Simulation summary

According to HSE06-D3//r2SCAN+rVV10, AlMe2(OiPr) adsorbed on dried amorphous SiO2, with strained, exposed Si and 1.4 free OH per nm² (coverage 0.69 per nm², intact) (remark: the same calculation in r2SCAN+rVV10 missed its lab check; one small patch, and a learned potential made the glass; counts from the monomer, though the vapour can be largely dimers; the surface is metastable, as it has a lower form; at best metastable, as a reacted form is lower in r2SCAN+rVV10) has an E_ad (negative values indicate attraction to the surface) of -2.37 eV.